DFT results

formula; space group; system; functional; remark; result
Al2HfO5; Cmcm; -; r²SCAN+D3(BJ); -; "average electronic part of the relative permittivity 3.339; polarization-averaged long-wavelength refractive index 1.827"
ScInZnSe3; Cmcm; +2% biaxial strain in the (010) plane, other dimensions held; DFT-r2SCAN; -; "average electronic part of the relative permittivity 8.410; polarization-averaged long-wavelength refractive index 2.900"
Na4BaP2; R-3m; -; DFT-PBEsol; doubtful; "average electronic part of the relative permittivity 8.568; polarization-averaged long-wavelength refractive index 2.927"
Mg2CdZnTe4; P3m1, #156; -; DFT-PBEsol; doubtful; "average electronic part of the relative permittivity 7.100; direction-averaged lattice contribution to the thermal conductivity at 300 K 4.104 W m-1 K-1; lattice contribution to the thermal conductivity normal to the c axis at 300 K 4.508 W m-1 K-1; c-axis lattice thermal conductivity at 300 K 3.294 W m-1 K-1; direction-averaged lattice contribution to the thermal conductivity at 300 K with every element isotopically pure 4.197 W m-1 K-1; polarization-averaged long-wavelength refractive index 2.664"
SrInO6I; P312, #149; fixed RaInO6I cell; DFT (LDA); -; "average electronic part of the relative permittivity 3.309; polarization-averaged long-wavelength refractive index 1.819"
Cs4Pt2S2TeSe; Cm; at 2 GPa; r²SCAN+D3(BJ)-ATM; -; "average electronic part of the relative permittivity 5.764; polarization-averaged long-wavelength refractive index 2.401"
Cs2AgRhF6; Fm-3m, #225; -; BLYP; -; "average electronic part of the relative permittivity 3.354; polarization-averaged long-wavelength refractive index 1.831; birefringence (n_e − n_o) 0.000; lowest optical-branch frequency at the BZ center (negative for an imaginary mode) 69.40 cm^-1"
Sr3CdIn6O12Te; R3m, #160; -; DFT-PBEsol; doubtful; "average electronic part of the relative permittivity 3.854; polarization-averaged long-wavelength refractive index 1.963"
LuSF; Cmcm, #63; -; r²SCAN+D4; -; "average electronic part of the relative permittivity 5.357; polarization-averaged long-wavelength refractive index 2.314"
Cu2MgSiS4; I-42m; -; AK13; -; "average electronic part of the relative permittivity 5.382; polarization-averaged long-wavelength refractive index 2.320"
MgCd3Se3S; R3m, #160; -; r²SCAN+D3(BJ)-ATM; -; "average electronic part of the relative permittivity 5.554; polarization-averaged long-wavelength refractive index 2.357"
KLu2F7; Cmmm, #65; -; DFT-PBEsol; -; "average electronic part of the relative permittivity 2.218; polarization-averaged long-wavelength refractive index 1.489"